Calculated properties

formula & symmetry & case & theory & shortest Cl–Zn separation, defect charge -1 [Å] \\
\hline
ordered ZnSe$_{0.25}$S$_{0.75}$ & P$\bar{4}$3m & point defect Cl$_\text{i}$, chemically ordered alloy & r²SCAN & 2.35 \\